First-principles data

I2Br (space group #5) / GLLB-SC / mean electron effective mass 0.84 m_e
Zn2Ba2PSbO (space group #8) / LDA / mean electron effective mass 0.23 m_e
Mg2SiO4 (space group P-3m1), -0.8% biaxial strain in the (0001) plane / rMS-RPBEl / mean electron effective mass 0.41 m_e
Rb2Ag2HfSe4 (space group C222) / rMS-RPBEl / mean electron effective mass 0.36 m_e
K3SbO4 (space group Imm2) / SCAN / mean electron effective mass 0.52 m_e
chalcopyrite CuGaS2 (space group I-42d), -2% uniaxial strain along [110] / GLLB-SC / mean electron effective mass 0.18 m_e; vs expt.: unstrained CuGaS2 (I-42d): electron mass 0.13 m_e (phase-shift-difference)
SeS (space group #5) / r2SCAN+D4 (remark: doubtful) / mean electron effective mass 0.71 m_e
HgCdTl4Si2S8 (space group #111) / r2SCAN / mean electron effective mass 0.42 m_e
CuCsF6 (space group #148) / PBEsol (remark: doubtful) / mean electron effective mass 2.93 m_e
K2O (space group #136) / WC / mean electron effective mass 0.38 m_e
La4SnPbO10 (space group P2/m), +4.5% uniaxial strain along [010] / r2SCAN+rVV10 / mean electron effective mass 0.43 m_e
ordered Ga0.5Al0.5N (space group #8), -0.75% (100) biaxial strain / GLLB-SC / mean electron effective mass 0.27 m_e
Ti2SrPbO6 (space group #123), under an applied pressure of 6 GPa / mBJ (remark: doubtful) / mean electron effective mass 0.81 m_e
Sn4Pb4SeTe7 (space group #160) / mTASK (remark: doubtful) / mean electron effective mass 0.30 m_e
beta-Lu2Si2O7, shear strain of +2.25% between the [001] and [010] directions / PBEsol / mean electron effective mass 0.46 m_e
ScGe3O6H3 (space group R3m) / mBJ / mean electron effective mass 0.98 m_e
Mg4SSe2Te (space group #39) / N12 / mean electron effective mass 0.23 m_e
MgGeO3 (space group P21/m), +1.5% uniaxial strain along [010] / r2SCAN+D3(BJ) / mean electron effective mass 0.38 m_e
CoCs2SeSF (space group #8), uniaxially strained by +2% along [11-20], zero transverse strain / r2SCAN+rVV10 (remark: doubtful) / mean electron effective mass 0.91 m_e
Sn3Si2GeN8 (space group #8), under an applied pressure of 2.5 GPa / PBEsol / mean electron effective mass 0.27 m_e
Ga4TeS3 (space group Pm), +3.38% shear strain between [100] and [010] / r2SCAN+D3(BJ) (remark: doubtful) / mean electron effective mass 0.34 m_e
tetragonal SnSrO3 (space group #140), under an applied pressure of 3 GPa / HSE06 / mean electron effective mass 0.30 m_e
AlYCO (space group #166), uniaxial strain ∥ [11-20]: -1.6% / vdW-DF-C09 (remark: doubtful) / mean electron effective mass 0.36 m_e
TlFeCl6 (space group R-3) / PBEsol (remark: doubtful: the gap is so narrow that the bands may be inverted) / mean electron effective mass 1.55 m_e